Simulation summary

We ran HSE06 ΔSCF on r²SCAN+rVV10 geometries on a C atom (in a molecule with no bond to the surface; bonded to 3 H and C; C-C 1.50 Å; one of 2 alike) of intact adsorbed (2,4-dimethylpentadienyl)(ethylcyclopentadienyl)ruthenium on amorphous SiO<sub>2</sub> surface at a coverage of 4.1 OH per nm² (surface coverage 0.69 nm⁻²) (remark: not checked against measurements; one small patch, and a learned potential made the glass; the surface is metastable, as it has a lower form) and found that its core-level C 1s binding-energy shift (relative to C bonded to 3 H and C in gaseous Ru(EtCp)(dmpd), 1.51 Å from its heavy neighbour) is 0.08 eV.